Calculated properties

| crystal | symmetry | case | theory | result |
|---|---|---|---|---|
| AlSr2BaO4F | No. 140 | 600 K | r2SCAN meta-GGA | frequency below which heat is carried in 100 nm grains (50%) 78 cm-1; frequency below which heat is carried in 100 nm grains (90%) 359 cm-1 |
| LaSrAsTe | No. 160 | - | r2SCAN+rVV10 | rms displacement at 298 K (Sr, c) 0.095 Å; rms displacement at 298 K (Sr, perpendicular to c) 0.100 Å; rms displacement at 298 K (La, c) 0.091 Å; rms displacement at 298 K (La, perpendicular to c) 0.087 Å; rms displacement at 298 K (As, c) 0.095 Å; rms displacement at 298 K (As, perpendicular to c) 0.089 Å |